{"formula": "AlGaP (93.75% Al)/AlGaP (75% Al), pseudomorphic on Al₀.₇₅Ga₀.₂₅P(001)", "xc": "HSE06 + SOC", "conduction band offset of Al₀.₇₅Ga₀.₂₅P with respect to Al₀.₉₃₇₅Ga₀.₀₆₂₅P [eV]": 0.104, "valence band offset of Al₀.₉₃₇₅Ga₀.₀₆₂₅P with respect to Al₀.₇₅Ga₀.₂₅P [eV]": -0.101, "calculated band gap E_g of Al₀.₉₃₇₅Ga₀.₀₆₂₅P [eV]": 2.239, "calculated band gap E_g of Al₀.₇₅Ga₀.₂₅P [eV]": 2.242}
{"formula": "monolayer GaSe on As(0001)", "xc": "r²SCAN+rVV10 with HSE06 band edges", "remark": "this method failed a lab check: a barrier's change between two contacts, against spectra", "Schottky barrier to the conduction band [eV]": 0.892, "Schottky barrier to the valence band [eV]": 2.096}
{"formula": "TiSi₂(111) [Fddd]/γ-AgI(110) stack", "xc": "r²SCAN+rVV10 with HSE06 band edges", "remark": "this method failed a lab check: a barrier's change between two metals on one substrate", "Schottky barrier to the conduction band [eV]": 0.93, "Schottky barrier to the valence band [eV]": 1.35}
{"formula": "4H-SiC covered by amorphous Zr₀.₇Sr₀.₃O₁.₇", "xc": "r²SCAN with hybrid band edges", "remark": "a learned potential made the glass", "valence band offset (hole barrier) [eV]": 2.159}
{"formula": "tetragonal FeF₂(101)/tetragonal MgF₂(101)", "xc": "r²SCAN+rVV10", "interface separation energy [J/m²]": 1.72, "shortest distance across the interface [angstrom]": 1.99, "interfacial dipole shift [eV]": 0.07}
{"formula": "MoSi2 on AlN(10-10)", "xc": "r²SCAN with HSE06 band edges", "remark": "this method failed its lab check", "Schottky barrier to the conduction band [eV]": 2.19, "Schottky barrier to the valence band [eV]": 3.42}
{"formula": "Pd alloyed with Cd (T = 650 K)", "xc": "DFT-r2SCAN", "ΔG_seg (bulk → GB) [eV]": -0.120, "E_seg at the most stable site [eV]": -0.278, "volume misfit of the solute atom [Å3]": 3.515}
{"formula": "NiZr deposited on amorphous HfSiO₄", "xc": "DFT-r2SCAN", "remark": "a learned potential made the glass; this method failed a lab check: effective work function on HfO₂", "effective work function of the metal on the dielectric [eV]": 3.937}
{"formula": "Ru₂Si on top of AlGaN₂(000-1)", "xc": "r²SCAN with HSE06 band edges", "remark": "this method failed its lab check", "Schottky barrier to the conduction band [eV]": 1.86, "Schottky barrier to the valence band [eV]": 2.33}
{"formula": "crystalline TiN deposited on amorphous Al₂O₃, with 4.5 O/nm² at the interface", "xc": "DFT-r2SCAN", "remark": "a learned potential made the glass; this method failed its lab check", "effective work function of the metal on the dielectric [eV]": 5.508}
{"formula": "Na₀.₅Ag₀.₅Ta₀.₇₅Nb₀.₂₅O₃/LaAlO₃, pseudomorphic on Na₀.₅Ag₀.₅Ta₀.₇₅Nb₀.₂₅O₃(001)", "xc": "a dielectric-dependent hybrid + SOC", "remark": "this method failed a lab check: barrier for electrons", "conduction band offset of LaAlO₃ with respect to Na₀.₅Ag₀.₅Ta₀.₇₅Nb₀.₂₅O₃ [eV]": 1.751}
{"formula": "Ga-terminated Ti₂GaC(0001) (211 MAX structure)–Na(110) interface", "xc": "r²SCAN+rVV10", "work of interfacial separation per unit area [J/m²]": 1.22, "work of adhesion (capped at twice the metal surface energy) [J/m²]": 0.53, "θ_c [degrees]": 0, "film–substrate separation [angstrom]": 2.15}
{"formula": "P4/mmm MnIr(112) on P-4m2 HgCdTe2(112) [zincblende (110)]", "xc": "r²SCAN+rVV10", "remark": "this method failed a lab check: work of separation", "interface separation energy [J/m²]": 1.92}
{"formula": "P-4m2 InGaP2(100) [zincblende (110)] on Pbam Pb3O4(100)", "xc": "r²SCAN+rVV10", "interface separation energy [J/m²]": 1.49, "shortest distance across the interface [angstrom]": 1.57, "interfacial dipole shift [eV]": -0.05}
{"formula": "largely disordered PbW on amorphous ZrO2 with 4.5 O/nm² between them", "xc": "DFT-r2SCAN", "remark": "a learned potential made the glass", "vacuum work function of the electrode cleaved from the insulator [eV]": 4.436}
{"formula": "crystalline HfN on amorphous Al2O3 with 4.5 O/nm² between them", "xc": "r²SCAN with HSE06 band edges", "remark": "a learned potential made the glass; doubtful", "Schottky barrier to the valence band [eV]": 4.301}
{"formula": "amorphous La0.9Sc0.1O1.09N0.27 on 4H-SiC", "xc": "dielectric-dependent PBE0", "remark": "a learned potential made the glass", "calculated insulator band gap [eV]": 3.479}
{"formula": "orthorhombic TiP₂S₆(100)/orthorhombic ZnGeN₂(010)", "xc": "r²SCAN+rVV10", "interface separation energy [J/m²]": 0.65, "shortest distance across the interface [angstrom]": 1.64, "interfacial dipole shift [eV]": -0.25}
{"formula": "monoclinic Al₂O₃(100)/fcc Rh(110)", "xc": "r²SCAN+rVV10", "remark": "this method missed its lab check", "out-of-plane static ε_r of the film": 8.12}
{"formula": "monolayer PtSTe stacked on monolayer PdS₂", "xc": "r²SCAN+rVV10 with HSE06 band edges", "remark": "this method failed a lab check: barrier for holes", "valence band offset of PdS₂ with respect to PtSTe [eV]": -1.185}
{"formula": "Nb3Zr on amorphous ZrO2", "xc": "r²SCAN with HSE06 band edges", "remark": "a learned potential made the glass; doubtful", "Schottky barrier to the valence band [eV]": 4.141}
{"formula": "ZrN on top of Cd₂SeTe(001)", "xc": "r²SCAN with HSE06 band edges", "remark": "this method failed a lab check: a barrier's change between two contacts on one III–V crystal; this method failed a lab check: a barrier's change between two nitrides or other such compounds on Si or Ge", "Schottky barrier to the conduction band [eV]": 0.32, "Schottky barrier to the valence band [eV]": 0.78}
{"formula": "BePd on ZnO(10-10)", "xc": "DFT-r2SCAN", "interfacial energy σ [J/m²]": -1.06}
{"formula": "NaTaO₃(001) (orthorhombic perovskite structure)–Ni(111) interface", "xc": "r²SCAN+rVV10", "remark": "this method failed a lab check: a work of adhesion's change between two substrates", "work of interfacial separation per unit area [J/m²]": 1.19, "work of adhesion (capped at twice the metal surface energy) [J/m²]": 1.19, "θ_c [degrees]": 121}